Computed values

MgAl2Se4 [I-42m], +3% biaxial strain in the (001) plane, other dimensions held by r2SCAN (remark: without LO-TO splitting) -> highest Γ-point phonon frequency 395 1/cm
CsScC2S6 [R-3, no. 148] by r2SCAN (remark: without LO-TO splitting) -> highest Γ-point phonon frequency 896 1/cm
MgHfPt2 [Fm-3m, no. 225] by r2SCAN (remark: without LO-TO splitting) -> highest Γ-point phonon frequency 271 1/cm
MgIn2SnN4 [I-42m, no. 121] by HSE12s (remark: without LO-TO splitting) -> highest Γ-point phonon frequency 667 1/cm
TaRuFe4 [F-43m, no. 216] by HSE06 (remark: without LO-TO splitting) -> highest Γ-point phonon frequency 436 1/cm
PbZnS2 [Pmn21] by r2SCAN (remark: without LO-TO splitting) -> highest Γ-point phonon frequency 335 1/cm
H2InCl5 [P1] by r2SCAN+D3(BJ) (remark: without LO-TO splitting) -> highest Γ-point phonon frequency 2746 1/cm
ordered Sn0.5Ge0.5S0.25Te0.5Se0.25 [Pm, no. 6] by r2SCAN+rVV10 (remark: without LO-TO splitting) -> highest Γ-point phonon frequency 260 1/cm
InAl5P4Sb2 [P3m1] by r2SCAN (remark: without LO-TO splitting) -> highest Γ-point phonon frequency 451 1/cm
Hf2ScN [P63/mmc, no. 194], on the lattice of Hf2InN by PET-OMat-S (machine-learned potential) (remark: without LO-TO splitting) -> highest Γ-point phonon frequency 491 1/cm
TaAg2In [P2/m, no. 10] by PET-OMat-S (machine-learned potential) (remark: without LO-TO splitting) -> highest Γ-point phonon frequency 168 1/cm
Sr2CN2F2 [P-3m1, no. 164], +1% uniaxial strain along [1-100] by optPBE-vdW (remark: without LO-TO splitting) -> highest Γ-point phonon frequency 2070 1/cm
Na2HgBr2I2 [P1, no. 1] by HSE03+SOC (remark: without LO-TO splitting) -> highest Γ-point phonon frequency 173 1/cm
Ta4CP2N [P-3m1, no. 164] by PET-OMat-S (machine-learned potential) (remark: without LO-TO splitting) -> highest Γ-point phonon frequency 618 1/cm
ordered Zr0.5Ti0.5PtSi [P-4m2, no. 115], -2.4% biaxial strain in the (100) plane by r2SCAN (remark: without LO-TO splitting) -> highest Γ-point phonon frequency 382 1/cm
Ca4SnN4 [P-1, no. 2], on the lattice of Ca4TiN4 by r2SCAN (remark: without LO-TO splitting) -> highest Γ-point phonon frequency 681 1/cm